DFT results

We ran r2SCAN meta-GGA on NiAs-type AuSn (-1% biaxial strain in the (0001) plane) and found that its near-Fermi-level density of states (DOS, window half-width ≈ 0.2 eV) is 0.319 states/eV per atom, its Fermi velocity averaged over the Fermi surface is 11.97 10⁵ m/s, its energy relative to the unstrained structure is 2.367 meV atom⁻¹ and its direction-averaged in-plane stress σip (positive for tension) is -1.616 GPa. When Li₇Au₂ [#162] is calculated with DFT-LDA, the near-Fermi-level density of states (DOS, window half-width ≈ 0.2 eV) is 0.343 states/eV per atom.